With r²SCAN, we obtain for the (210) surface of BaSrMgWO6 (F-43m, cubic) a specific surface energy of 1.26 J/m^2.

Calculations on the (010) surface of Pb4Zr3TiO12 (Pm, monoclinic) with r²SCAN yield a specific surface energy of 1.24 J/m^2.

Calculations on the (10-1) surface of RbSeS4 (P-1, triclinic) with r2SCAN+rVV10 yield a specific surface energy of 0.17 J/m^2.

With r²SCAN, we obtain for the (112) surface of Pt2Au13 (P-1) a specific surface energy of 0.98 J/m^2.

With r2SCAN+rVV10, we obtain for the (001) surface of In2Ga3As3S3 (Pmm2, orthorhombic) a specific surface energy of 0.82 J/m^2.

With r²SCAN, we obtain for the (11-20) surface of Zn4InGaO7 (P63/mmc) a specific surface energy of 1.18 J/m^2.

Calculations on the (111) surface of RbTlS4 (P4/nbm) with r2SCAN+rVV10 yield a specific surface energy of 0.29 J/m^2.

Calculations on the (100) surface of Ba2Zn3F10 (C2/m, monoclinic) (different surface termination) with r²SCAN yield a specific surface energy of 0.70 J/m^2.